- silanol-terminated SiO₂(101) in the α-cristobalite structure, α_OH = 4.9 OH/nm² (single silanols only), reaction O-GeH3* + O3 → O-GeH2(OOOH)* (oxidant's insertion; following O-H* + Ge2H6 → O-GeH3* + GeH4; the grafted Ge is bonded to one O of the surface; GeH3 = germyl), 1.63 nm² surface cell: RPBE//r2SCAN+rVV10 (remark: not checked against measurements) E_ads of the unreacted molecule (negative = bound) 0.05 eV, overall reaction energy, from the separated reactants to the product -2.23 eV, energy of reaction from isolated reactants to product, at the best site identified -2.45 eV
- Cl/Si(100)-(2×1) with Cl-Si-Si-Cl dimers, etch step Cl2(g) → Cl (on the site's neighbour Si and the site's own Sn) + Cl (on the site's own Sn), with the surface's Si-Sn (the named bond) parted (the first reaction of Cl2 near the Sn-Si back bond of (*Si)2SnCl2; once the site has reacted with 1 Cl2; Sn in place of the reacting Si atom), 1.18 nm² surface cell: RPBE//r2SCAN+rVV10 (remark: not checked against measurements; includes the strain of a crowded layer) adsorption energy ΔE_ads of the unreacted species (more negative = more strongly bound) 0.10 eV, energy of the product state with respect to the non-interacting reactants -0.88 eV